When Hg substituting for In in InGaNAs (space group R3m) (1 in 7) is calculated with PBEsol, the density of states within about 0.4 eV of the Fermi level is 0.132 states/eV per atom.

We ran PBE on an Au-for-Pt substitution (6-fold site) in Pt₂HgSe₃ (space group P3̄m1) (x_Au = 8.33%) and found that its density of states within about 0.4 eV of the Fermi level is 0.184 states/eV per atom.

When Ta₂CP (space group P4/mmm) is calculated with PBEsol, the density of states within about 0.4 eV of the Fermi level is 0.452 states/eV per atom.

We ran PBEsol on a Ti-for-Nb substitution in TaNb₂C₃ (space group P3̄m1) (1 of 8 replaced) and found that its density of states within about 0.4 eV of the Fermi level is 0.342 states/eV per atom.